Computed values

Within HSE06, a Mo_Pt center in platinum (Pt) (1/27 substitution) (remark: doubtful) is found to have a substitution energy E_sub of -1.9 eV.

Sc substituting for Sr in Sr2SnO4 (space group P42/ncm) (1 in 8) was studied in PBEsol, where its substitution energy E_sub equals 0.3 eV.